Calculated properties

According to HSE06, V_Ga close to the interface of Al2O3 on the Ga-terminated (001) face of GaAs (6.1 Å into the GaAs from interface 1, the upper cation-terminated (001) face of GaAs against Al2O3, site bonded to 4 As) (remark: one site in one model; the defect moves or rebonds away from this site) has a net spin moment of the cell at charge +1 of 0.00 μ_B and a shortest distance between As atoms on opposite sides of the vacancy, charge state +1 of 2.48 Å.
According to HSE06, a Si vacancy near the interface of Al2O3 on Si(001) (4.6 Å into the Si from interface 1, the upper (001) face of Si against Al2O3, at a site bonded to 4 Si) (remark: one site in one model) has a net spin moment of the cell at charge 0 of 0.00 μ_B and a shortest distance between Si atoms on opposite sides of the vacancy, charge state 0 of 2.69 Å.
According to HSE06, P_In point defect near the interface of a coherent In0.5Ga0.5As epilayer on InP(001) (1.0 Å from interface 1 on the InP side, at a site with 2 As and 2 P nearest neighbours) (remark: one site in one model) has a net spin moment of the cell at charge +2 of 0.00 μ_B, a minimum bond length at the P atom (P–P bond), charge state +2 of 2.252 Å and a q_IAO(P), charge state +2 of 0.39 e.
According to HSE06, hydrogen interstitial close to the amorphous HfO2/amorphous In2O3 interface (amorphous In2O3 layer, 0.9 Å away from interface 1, bonded to 1 oxygen when the charge is +1 and to 1 indium when it is -1) (remark: one site in one model; its depth differs with its charge) has a net spin moment of the cell at charge -1 of 0.00 μ_B, a minimum bond length at the H atom (H–In bond), charge state -1 of 1.869 Å and a q_IAO(H), charge state -1 of -0.22 e.